Calculated properties

compound; symmetry; system; theory; remark; ionization potential (IP) [eV]
3R-molybdenum diselenide; -; 2D form, 1-layer slab; WC; -; 5.32
CdZnCl4; C2/m; sheet, 1 layer; HSE06@PBE; -; 8.81
AlScY2O6(11-20) surface; #187; 5.3 Å thin film; DFT (PBEsol); -; 4.87
baddeleyite-type hafnium oxide(001) surface; -; 10.5 Å thin film; DFT (PBEsol); -; 7.22
Al2GaP3(010) surface; #44; 5.8 Å thin film; DFT (PBE); -; 5.46
scheelite-type YVO4; I41/a; (001) surface, 8.5 Å film; revPBE; -; 7.01
ordered W0.25Mo0.75S2; #8; 2D form, 1-layer slab; PBE+D3(BJ); -; 5.84
ZnGeN2 (zinc germanium nitride); #160; (11-20) face, 9.6 Å thin film; DFT (PBE); -; 5.29
SiSn; P-6m2; (0001) surface, 21.1 Å film, hydrogen-capped; DFT (PBE); -; 4.38
cubic scandium nitride(001) surface; -; 13.5 Å thin film; DFT (PBE); -; 3.58
KO3Cl; -; (010) thin film, thickness ≈ 11 Å, S substituted for the outermost O; DFT (PBEsol); -; 6.30
orthorhombic ZnSiN2; Pna21; (010) surface, 9.4 Å film; DFT (PBEsol); -; 6.12
MoSSe; #8; 2D form, 1-layer slab; HSE06@PBE; -; 5.68
Sc2CS(11-20) surface; #156; 5.7 Å thin film; HSE03; -; 3.66
Ga3Te2Se; #8; 2D form, 2 ML; PBE0@PBE; doubtful; 5.55
GaIn2As2Sb(010) surface; #44; 19.3 Å thin film; WC; -; 4.55
MgSnN2 (magnesium tin nitride); #160; (11-20) face, 6.8 Å thin film; HSE06 hybrid DFT; -; 5.83
rock salt calcium selenide(110) surface; -; 10.4 Å thin film; MS2; -; 4.39
chalcopyrite zinc tin arsenide(110) surface; -; 4.1 Å thin film; r2SCAN meta-GGA; -; 5.34
HfS2 (hafnium disulfide); -; 2D form; HSE06 hybrid DFT; -; 6.99
AlB5N6; #8; 2D form, 1-layer slab; r²SCAN+rVV10; doubtful; 5.82
NbTaO5(010) surface; #11; 3.8 Å thin film; DFT (PBE); -; 6.71
AlTlBr4; #12; 2D form, 2 ML; rev-vdW-DF2; -; 6.65
Cd2HgS2Te; P3m1; (11-20) surface, 8.6 Å film; SCAN; -; 5.78
Ga2SeS; -; neutral Ga vacancy (next to 1 Ga and 3 S) in a sheet, 36-atom cell; HSE06+D3(BJ); doubtful; 6.51
HfNb2O6(001) surface; #136; 17.9 Å thin film; DFT (PBEsol); doubtful: the cells may differ in a second way, such as a distortion that only some of them made, so their differences needn't come from the stated change; 4.12
Pb5S3SeTe(11-20) surface; #160; 8.6 Å thin film; DFT (PBE); -; 4.64
Ga2InScO6(10-10) surface; #164; 5.7 Å thin film; DFT (PBEsol); -; 6.72
SnTiS4(110) surface; #74; 7.5 Å thin film; DFT (PBEsol); -; 6.10
GaAlSbBi; -; (11-20) thin film, approximately 9 Å thick, indexed in the ordered unit cell, with P on the outermost Bi sites; HSE06@PBE; -; 5.00
Mo2SSe3; P2/m; sheet, 2 layers; LAK; -; 5.59
MoSTe; #8; 2D form, 1-layer slab; PBE+D3(BJ); -; 5.12